compound & symmetry & system & method & remark & result \\
\hline
gaseous Co(EtCp)F & - & name: (ethylcyclopentadienyl)fluorocobalt & ωB97M-V without VV10//ωB97X-D3(BJ) & not checked against measurements & mean static electronic polarizability volume α′ 14.8 Å3 \\
F-43m phase of GaAs with Sc-for-Ga substitution at 6.25% of the Ga positions (doping level 1.4×10²¹ cm⁻³) & - & neutral dopants in a periodic supercell, undoped r2SCAN lattice parameters, without SOC & r2SCAN & not checked against measurements & dopant-induced VB edge shift (host-core reference) -0.147 eV; valence-band-edge spectral weight after doping 92 %; Sc contribution to the valence band maximum 7.8 %; host-core-aligned shift of the conduction band minimum (CBM) with doping 0.150 eV; spectral weight retained by the conduction band edge 87 %; scandium character of the conduction band edge 0.4 % \\
vanadium trialuminide & #139 & D0₂₂-type, [100] shear on (010), only the resolved shear stress nonzero & PBEsol & - & true shear stress at a shear strain of 21% 22.8 GPa; true shear stress at a shear strain of 24.5% 23.5 GPa; true shear stress at a shear strain of 28% 23.0 GPa \\
elemental tantalum & #229 & kink in a step parallel to the [001] direction on the (110) facet, derived from the unreconstructed high-index (10 5 -1) face with one kink every 8.2 Å and 7.0 Å wide terraces & LDA on rescaled PBEsol geometries & the same calculation in r2SCAN+rVV10 missed its lab check & kink formation energy E_k 267 meV; estimated mean separation of thermally excited kinks (25 °C, independent-kink approximation) 5400 nm; estimated mean separation of thermally excited kinks (200 °C, independent-kink approximation) 120 nm; estimated mean separation of thermally excited kinks (400 °C, independent-kink approximation) 17 nm \\
α-cristobalite SiO2(101) with 4.9 single silanols per nm² & - & B atom (in a molecule with no bond to the surface; bonded to 3 O) of intact adsorbed B(OMe)3, coverage 0.61 per nm² & PBEsol ΔSCF on r2SCAN+rVV10 geometries & its lab check passed, but had no case like this & B 1s BE (vs. E_vac of the adsorbate-free surface, one-point calibration to experiment) 198.60 eV \\
C on O's site with added H near the interface of amorphous SiO2 on amorphous InGaZnO4 (model 2) & - & 3.4 Å into the amorphous InGaZnO4 from interface 2 & HSE06 & one site in one model & total spin moment in charge state 0 1 Bohr magnetons; Hirshfeld spin on the main spin-bearing atom, C, q = 0 0.60 Bohr magnetons \\
Mn substituting for Si at the (011) twin boundary in MnP-type NiSi & - & 3.01 solute atoms per nm² & LDA + Landauer transport & the same calculation in r2SCAN missed its lab check on pure metals' clean boundaries; the solute hardly binds there; the solute's site lies off the boundary plane; the solute changed the boundary's structure; what a magnetic solute adds depends strongly on the functional; may not be converged & AR_↑ 4.88 fΩ m²; spin-down RA product 4.09 fΩ m² \\
initially bare Cu(111), then modified (added H: 9.1 per nm²) & - & recoil ejection of CuH from the surface, kick along the outward normal to the group CuH as a whole with ligands that it shared with its neighbours, which has 9 Cu-Cu, 1 Cu-H and 2 H-Cu bonds to the surface and whose Cu lies 0.93 Å below the highest atom, 0.66 nm² cell at 0 K, one trajectory after a recoil of 5.359 eV, the departing fragment being the kicked atoms with any ligands that hung on them, less any that have broken away & r2SCAN molecular dynamics & - & maximum backward pull on the departing fragment 2.24 eV/Å; height gained by the departing fragment at the maximum pull-back force 1.87 angstrom \\
gas-phase conversion of Zr(CH₃O)₂Cl₂ to Zr(CH₃O)₃Cl via protonolysis by CH₃OH with release of HCl & - & - & CCSD(T)//ωB97X-D3(BJ) & the same calculation in ωB97M-V missed its lab check on activation energies; the saddle lies below the separated products; its basis overbinds saddles with such heavy atoms, so the barrier is probably too low & H(TS) − H(separated reactants) at 298 K on the singlet (S = 0) surface 7.0 kJ mol⁻¹ \\
16-formula-unit rock-salt MgO supercell with 1 Zr_Mg and 2 Li_Mg & - & most stable configuration found, fully relaxed, monoclinic Cm, pseudocubic a ≤ b ≤ c & PBEsol & the same calculation in PBEsol on the r2SCAN+rVV10 structure missed its lab check & ion-clamped dielectric constant in the a direction 3.37; optical dielectric constant along the b axis 3.36; ε_∞ along c 3.37 \\
Zr₂Al₂O₇ in the amorphous state & - & one Kr atom, single-cell bottleneck, center-to-nearest-atom distance 0.98 Å in the pristine glass, closest approach 2.47 Å between Kr and O & r2SCAN on r2SCAN+rVV10 geometries & not checked against measurements; a learned potential made the glass; bonds of the glass change; what the saddle joins is unconfirmed; the barrier is only a lower bound for its path; a lower path may be missing & activation energy for permeation, from the gas phase to the top of the easiest path through the glass 6.40 eV; migration energy E_m (deepest site to the peak of the lowest-barrier path across the glass) 4.06 eV \\
perfect crystal of hcp Ru & - & smallest cell, too small to slip, elongated along the normal to (11-22) at 0 K without lateral cell relaxation or shear, tensile stress counted positive & RPBE & - & normal traction at 0% strain 0.0 GPa; normal traction at 3% strain 14.3 GPa; normal traction at 6% strain 25.0 GPa; normal traction at 9% strain 32.7 GPa; normal traction at 12% strain 37.8 GPa; normal traction at 15% strain 40.9 GPa \\
otherwise H-covered GaN(0001) & - & reaction B(C2H5)3(g) + NH2* → NH(B(C2H5)2)* + C2H6(g) (exchange with a surface group; the two bonds swap partners) at a surface Ga atom, H on three top atoms in four, a neighbouring Ga bears H, 1.05 nm² cell & ωB97M-V//r2SCAN+rVV10 & not checked against measurements; the surface rearranged as it relaxed & ΔE‡ (from an intermediate) 1.88 eV; apparent barrier referenced to separated reactants -0.25 eV; E_a,rev (from adsorbed products) 1.43 eV \\
WCl₆* → WCl₅* + Cl* on tetragonal WSi₂(112), Si-terminated, 4.8 CH₃ nm⁻² precoverage & - & simulation cell of 1.24 nm² in the surface plane & RPBE//rev-vdW-DF2 & includes a transfer of charge that depends on the cell, and is probably overstated; the barrier may be too high, as the path starts above the reactants' lowest state; the layer rearranges into a higher form than its reference, and a lower one may exist; the reactant is unbound in this method, so this means little & transition-state energy relative to the adsorbed reactant 0.72 eV \\
clean Mo(110) & - & band of the skeletal bend at Si bonded to three F and Mo (mixed with the Mo-F stretch of F bonded to Mo and Si; the lower in wavenumber of 2 such; one mode per cell) at the reacting site before the step F* + SiF3* → SiF4 (earlier: SiF4 dissociates at its bond to F), lateral cell size 1.1 nm² & rev-vdW-DF2 & such values missed their lab check in r2SCAN+rVV10 & ν̃_harm 295 cm⁻¹ \\
ordered In₀.₅Al₀.₅P & #115 & As(Al) & r2SCAN & - & net atomic charge of As from Bader analysis, defect charge state +2 0.31 e; net atomic charge of As from Bader analysis, defect charge state +1 0.37 e; net atomic charge of As from Bader analysis, defect charge state 0 0.42 e; net atomic charge of As from Bader analysis, defect charge state -1 0.28 e \\
amorphous In-Ga-O with In:Ga = 1:5 & - & O atom (bonded to 3 Ga; 2.91 Å from the defect) at an O vacancy (charge +2; the missing O was bonded to 1 In and 2 Ga; nearest metals Ga at 2.4 Å, Ga at 2.6 Å, In at 2.6 Å, In at 3.0 Å and Ga at 3.1 Å) & r2SCAN & not checked against measurements; a learned potential made the glass; includes a lasting rearrangement of the glass; without the cell's charged background, about 0.2 eV higher per unit of positive charge; with the core hole its sign may differ & initial-state O 1s core-level binding energy shift relative to the O average in the defect-free film 0.21 eV; initial-state oxygen 1s core-electron binding energy minus that of the same atom without the defect -0.05 eV \\
iridium(IV) oxide & #136 & Fe(Ir), chemical potentials bounded by the elemental phases or spontaneous vacancy formation, competing compounds not considered & r2SCAN & not checked against measurements & Fe impurity formation energy in the Ir-rich limit, referenced to bulk Fe -1.57 eV; Fe impurity formation energy in the O-rich limit, referenced to bulk Fe -4.42 eV \\
MFM capacitor at V = 0 (film: Pca21 Hf₀.₅Zr₀.₅O₂ (001), both electrodes: TiN (111) with Ti termination) & - & film thickness 8 cation planes, ordered cation arrangement, misfit strain taken up by rock-salt TiN, sharp interfaces, no domain walls, P measured from cubic fluorite & LDA on r2SCAN+rVV10 geometries & the same calculation in HSE06 missed its lab check; the film became distorted at an interface & electron barrier Φ_e at the interface with negative bound polarization charge 0.76 eV; electron barrier height for polarization directed toward the interface 0.30 eV \\
hydroxylated beta-Ga₂O₃ (010) surface with 5.8 terminal and 5.8 bridging OH groups per square nanometre & - & reaction O-In(NMe2)2* + H2O → O-In(NMe2)(OH)* + HNMe2 (co-reactant's ligand exchange; following O-H* + In(NMe2)3 → O-In(NMe2)2* + HNMe2; the grafted In is bonded to one O and two OH of the surface), 1.37 nm² slab cell & r2SCAN+rVV10 & the saddle covers only a later part of the step & QTAIM (Bader) charge of the reacting In atom at the transition state 1.87 e; QTAIM (Bader) charge of the reacting N atom at the transition state -1.14 e; QTAIM (Bader) charge of the reacting O atom at the transition state -1.28 e; QTAIM (Bader) charge of the reacting H atom at the transition state 0.47 e \\
amorphous Ga-Zn-O with Ga:Zn = 1:2 & - & O atom (neighbours Zn at 1.97 Å (which has 4 O), Ga at 1.99 Å (4 O), Zn at 2.02 Å (4 O), Zn at 2.03 Å (4 O); 3.78 Å from the defect) at an O vacancy with one H 4.0 Å away (charge -1; as H on metal; the missing O was bonded to 1 Ga and 2 Zn; the metals nearest to the vacant site are Zn at 1.4 Å, Zn at 1.7 Å, Ga at 2.1 Å, Ga at 3.1 Å and Zn at 3.2 Å) & r2SCAN & not checked against measurements; a learned potential made the glass; metals trap two of the electrons, and in HSE06 such forms are almost never as stable as charge +1; without the cell's charged background, about 0.2 eV higher per unit of positive charge; with the core hole its sign may differ & initial-state O 1s core-level binding energy shift relative to the O average in the defect-free film 0.04 eV; initial-state oxygen 1s core-electron binding energy minus that of the same atom without the defect 0.34 eV \\
gas-phase abstraction pathway from SiH(CH₃)₃ + NH₂ to SiH(CH₂)(CH₃)₂ + NH₃ & - & - & ωB97M-V//ωB97X-D3(BJ) & - & ΔH of reaction at 298 K -23.0 kJ mol⁻¹; Gibbs free energy change for the reaction at 100 °C and 1 bar -28.8 kJ mol⁻¹; Gibbs free energy change for the reaction at 200 °C and 1 bar -30.2 kJ mol⁻¹; Gibbs free energy change for the reaction at 300 °C and 1 bar -31.5 kJ mol⁻¹; Gibbs free energy change for the reaction at 400 °C and 1 bar -32.8 kJ mol⁻¹ \\
Ag(111) slab, initially bare, with H surface coverage of 27.8 atoms per square nanometre & - & reaction 1/2 H2(g) → H(surface), lateral cell area of 0.86 nm² & rev-vdW-DF2//r2SCAN+rVV10 & r2SCAN+rVV10 missed its lab check; a rebuilt layer, which a real surface needn't reach & cumulative average reaction energy up to this coverage, starting from zero 0.41 eV; avg. reaction energy, initial coverage 20.9 nm⁻², final coverage as stated 0.56 eV \\
barium-doped Hf₀.₅Zr₀.₅O₂, antipolar orthorhombic phase (Pbca), 3.12% of cation sites doped, 1.56% of oxygen sites vacant as compensation & - & epitaxially strained to the (111) plane of the polar phase at -1% biaxial strain, in its own lowest-energy orientation, single Zr₁₆Hf₁₅BaO₆₃ SQS & LDA & not checked against measurements & energy referenced to the polar Pca21 film -20.9 meV per formula unit \\
gaseous ZrF4(NHMe2) & - & name: (dimethylamine)tetrafluorozirconium & G0W0@ωB97X-D3(BJ)//ωB97X-D3(BJ) & not checked against measurements & ionisation energy of occupied level 1, counted from the highest, degenerate levels grouped 11.6 eV; ionisation energy of occupied level 2, counted from the highest, degenerate levels grouped 13.9 eV; ionisation energy of occupied level 3, counted from the highest, degenerate levels grouped 14.2 eV; ionisation energy of occupied level 4, counted from the highest, degenerate levels grouped 14.2 eV; ionisation energy of occupied level 5, counted from the highest, degenerate levels grouped 14.4 eV; ionisation energy of occupied level 6, counted from the highest, degenerate levels grouped 14.7 eV \\
otherwise H-terminated AlN(0001)-(2×2) with N adatoms & - & reaction SiH3* + H* → SiH4(g) (recombinative desorption) at an adatom and the nearest rest atom (N-SiH3 and Al-H), 1.00 nm² slab cell & r2SCAN+rVV10 & - & R(Si-H) in the transition-state geometry, new bond 1.54 angstrom; transition-state interatomic distance of the N–Si bond broken in the reaction 2.68 angstrom; transition-state interatomic distance of the Al–H bond broken in the reaction 2.04 angstrom; lower bound on the imaginary vibrational wavenumber of the transition state 97 cm⁻¹ \\
Y₃Al₅O₁₂ garnet & - & Li(Y) & HSE06 & - & maximum stable charge state, q_max 4 e; lowest stable charge state -2 e \\
Ge(111) surface with H termination & - & reaction GeH4(g) + H* → GeH3* + H2(g) (exchange with a surface group; the molecule's Ge atom gives one of its own H atoms to the leaving group, and takes the surface's) at a surface Ge atom, 1.25 nm² slab cell & r2SCAN+rVV10 & - & ZPE correction to the activation barrier, relative to the adsorbed state -0.12 eV; difference in zero-point energy between the transition state and the separated reactants -0.10 eV; ZPE shift of the initial-state adsorption energy (before reaction) 0.02 eV; ZPE(separated products) − ZPE(separated reactants) -0.10 eV \\
hexagonal boron nitride & - & Al(B), at the measured lattice, charge -1, spin 1/2, about Cs symmetry, nucleus: Al with 3 N at 1.78 to 1.79 Å, part of the defect, 2.42 Å from the atom with the most spin & PBEsol on HSE06 geometries & this charge is never the stable one & ²⁷Al nuclear quadrupole coupling constant (NQCC) 9.68 MHz; N↑ − N↓ in the atom's Voronoi cell 0.225 electrons \\
Al₂O₃-covered Al₀.₂₅Ga₀.₇₅N(0001) & - & O vacancy (charge 0; 3.0 Å into the amorphous Al2O3 from the interface at the Ga face (0001) of Al0.25Ga0.75N; nearest its centre are Al at 1.9 Å, Al at 2.0 Å and Al at 2.0 Å) in a stack & PBEsol on HSE06 geometries & atoms' shifts narrowly missed their lab check; one small model of the interface; the glass has partly ordered & Al 2p ΔBE due to the defect (initial state, single atom, r = 2.6 Å from the defect centre) 0.07 eV; defect-induced chemical shift of the oxygen 1s binding energy (initial state, one atom, lower-valued of 2 environments at 2.7 Å from the defect centre) -0.07 eV; defect-induced O 1s core-level binding energy shift (initial-state approximation, single atom at 2.7 Å from the defect centre, higher-valued of 2 groups there) 0.11 eV; O 1s ΔBE due to the defect (initial state, single atom, r = 2.8 Å from the defect centre) 0.03 eV; defect-induced chemical shift of the oxygen 1s binding energy (initial state, one atom, lower-valued of 2 environments at 2.9 Å from the defect centre) -0.10 eV; defect-induced initial-state O 1s binding-energy shift averaged over 2 atoms 2.9 Å from the defect center (higher-valued of 2 site types at that distance) 0.08 eV \\
InGaZnO₄ in the amorphous state & - & Ga atom (neighbours O at 1.83, 1.90 and 1.91 Å; H at 1.52 Å; nearest metal Zn at 2.85 Å; 1.52 Å from the defect) at an O vacancy holding one H (charge -1; as H on metal; the missing O was bonded to 1 In, 1 Ga and 1 Zn; nearest metals Zn at 1.7 Å, In at 1.9 Å, Ga at 2.3 Å, Ga at 2.6 Å and Ga at 3.1 Å) & r2SCAN & not checked against measurements; a learned potential made the glass; it may ionize in a larger cell; metals trap two of the electrons, and in HSE06 such forms are almost never as stable as charge +1; without the cell's charged background, about 0.2 eV higher per unit of positive charge; with the core hole its sign may differ & initial-state Ga 1s core-level binding energy shift relative to the Ga average in the defect-free film -0.19 eV; initial-state gallium 1s core-electron binding energy minus that of the same atom without the defect -0.18 eV \\
hydroxylated (001) face of monoclinic-phase HfO₂ bearing 7.6 bridging OH groups per square nanometer & - & S atom (bonded to 2 H, and to Hf of the surface; donating 2 H bonds to O) of intact adsorbed H2S, surface concentration Γ = 0.95 nm⁻² & HSE06 ΔSCF on r2SCAN+rVV10 geometries & its lab check passed, but had no case like this & S 2p3/2 BE (vs. E_vac of the adsorbate-free surface, one-point calibration to experiment) 168.89 eV \\